BaLa₃B₄O₁₂ (R32, #155)
functional: DFT-HSE06
computed band gap: 0.00 eV